First-principles data

With r²SCAN, we obtain for hexagonal MgAuCd (P-62m) a density of 9.49 g cm⁻³, an energy above the convex hull of competing phases of 37 meV per atom, a crystal binding energy relative to isolated atoms of 2.44 eV/atom and a D(EF) of 0.28 per eV per atom.
With r2SCAN+rVV10, we obtain for monoclinic Na2ZnSiS4 (Pc) a density of 2.59 g cm⁻³, an energy above the convex hull of competing phases of 29 meV per atom and a crystal binding energy relative to isolated atoms of 3.74 eV/atom.
Calculations on monoclinic Na2OsVO6 (P21/c) with r²SCAN yield a density of 6.06 g cm⁻³, a crystal binding energy relative to isolated atoms of 5.13 eV/atom and a D(EF) of 0.109 per eV per atom.
Calculations on rhombohedral DyCuS2 (R-3m) with rev-vdW-DF2 yield a formation enthalpy of -1.32 eV/atom.
With PBE, we obtain for K2CuAlP2 (Ibam) a formation enthalpy of -0.46 eV/atom.
With r²SCAN, we obtain for orthorhombic Mg2Mn4Fe5Ge9 (Cmm2) a density of 7.00 g cm⁻³, an energy above the convex hull of competing phases of 79 meV per atom, a crystal binding energy relative to isolated atoms of 3.80 eV/atom and a D(EF) of 0.29 per eV per atom.
With r2SCAN+rVV10, we obtain for brizziite (sodium metaantimonate) a magnetization M of 0.00 μB per atom.
Calculations on monoclinic Na4LiSbO5 (C2/m) with r²SCAN yield a formation enthalpy of -1.76 eV/atom.